First-principles data

At the PBE level, WCo3 (Pm-3m) shows a ρ_calc of 12.90 g/cc, a mean nearest-neighbour distance of 2.541 Å, a unit-cell edge length a of 3.594 Å and a W-site bond length averaged over the 12 nearest neighbours of 2.541 Å.
At the HSE06@PBE level, Pb2MgMoO6 (I4/m) shows a computed min. direct gap of 3.649 eV.
According to PBEsol, Cu2MgTe3 (No. 156) has a formation energy of -0.21 eV/atom.
According to PW91, CuGaInO4 (No. 160) (uniaxial strain ε = +2% along [0001]) has a near-Fermi-level density of states (DOS, window half-width ≈ 0.2 eV) of 0.377 states/eV per atom, a spin polarisation in the vicinity of the Fermi level of -81.91 % and a maximum local spin moment of 0.602 μB.
According to PBEsol, ordered ZnS0.5Se0.5 (No. 156) has a bulk modulus B0 of 71 GPa.
At the PBE level, Mg2ZnO3 (P-3m1) (-1.2% uniaxial strain along [0001]) shows an average volume per atom of 9.7 Å^3/atom.
According to PBEsol, ordered Hg0.75Zn0.25 (No. 221) has an average volume per atom of 21.0 Å^3/atom.
At the PBEsol level, AlGa5P6 (No. 8) shows a formation energy of -0.42 eV/atom.
At the SevenNet-0 (machine-learned potential) level, Si3Sb4 (No. 173) shows a lowest zone-centre optic mode frequency (negative when imaginary) of 30.43 cm^-1.
According to MACE-MPA-0 (machine-learned potential), ZrGe3O8 (No. 65) has an average volume per atom of 10.6 Å^3/atom.
At the PBE level, cubic zinc fluorozirconate shows an average volume per atom of 16.9 Å^3/atom.
According to r2SCAN, CrV4N5 (No. 87) has a ρ_calc of 6.178 g/cc, a mean nearest-neighbour distance of 2.012 Å, a unit-cell edge length a of 6.586 Å, a lattice constant c of 4.037 Å and a V-site bond length averaged over the 6 nearest neighbours of 2.075 Å.